Task: estimate the r²SCAN result for an O atom (bonded to 2 In and 2 Ga; to 1 In and 2 Ga without the defect; 3.84 Å from the defect) at interstitial H (charge -1; as a hydroxyl; nearest metals In at 2.4 Å, In at 2.5 Å, Zn at 2.6 Å, Zn at 2.8 Å and Ga at 3.1 Å) in amorphous InGaZnO4 of low density (5.24 g/cm³) (remark: not checked against measurements; a learned potential made the glass; metals trap two of the electrons, and in HSE06 such forms are almost never as stable as charge +1; includes a lasting rearrangement of the glass; without the cell's charged background, about 0.2 eV higher per unit of positive charge; with the core hole its sign may differ).
Answer: initial-state contribution to the O 1s binding energy shift from the average over O atoms in the defect-free film -0.05 eV and initial-state ΔBE(O 1s) vs. the same atom without the defect 0.04 eV